Crystal  Theory  Remark  log10(k_rev/s⁻¹) at 300 °C, per site at unit coverages
the reaction Mo((CH3)3CN)2Cl2* → Mo((CH3)3CN)Cl2* + (CH3)3CN* on Mo(110)  harmonic transition-state theory on rev-vdW-DF2  this method missed its lab check on barriers; a bond is so stretched that an adsorbate may be little more than its pieces; the barrier may be far too high, as the path may not begin at the reactant's lowest pose; it probably has a faster way to split; further bonds break past the saddle  3.1
reaction TiCl4* + SiCl3* → TiCl3* + SiCl4* on Si-terminated C49-TiSi2(021) (axes a < c < b)  harmonic transition-state theory on rev-vdW-DF2  this method missed its lab check on barriers; the surface itself rearranges; the path may rise further; only an estimate, as no saddle converged; further bonds break past the saddle  11.8